Calculated properties

Crystal  Symmetry  System  Method  Result
Rb4HClBr2  P2/m  [001] axis strained uniaxially by -1%  HSE06 hybrid DFT  distance from chlorine to the furthest atom in its first coordination sphere 3.306 angstrom; mean lateral strain ε_lat 0.302 %
PbN3Cl  P2_1/m  [001] axis strained uniaxially by +2.4%  r2SCAN meta-GGA  distance from chlorine to the furthest atom in its first coordination sphere 3.558 angstrom; mean lateral strain ε_lat -0.721 %
Cs2HgClBr3  Immm  -  r2SCAN meta-GGA  distance from chlorine to the furthest atom in its first coordination sphere 2.761 angstrom
SO2Cl2  Fdd2  at 6 GPa  r2SCAN+D3(BJ)  distance from chlorine to the furthest atom in its first coordination sphere 1.981 angstrom; relative volume change -22.10 %
SOCl2  P21/m  at 4 GPa  r2SCAN+D3(BJ)  distance from chlorine to the furthest atom in its first coordination sphere 2.104 angstrom; relative volume change -20.37 %
Na2AgCl3  Immm  +2% isotropic strain within the (001) plane  HSE06 hybrid DFT  distance from chlorine to the furthest atom in its first coordination sphere 2.871 angstrom; relative change in the (001) interplanar spacing -1.724 %
K2HfCl2I4  C2/m  [001] axis strained uniaxially by -1.2%  r2SCAN meta-GGA  distance from chlorine to the furthest atom in its first coordination sphere 2.427 angstrom; mean lateral strain ε_lat 0.354 %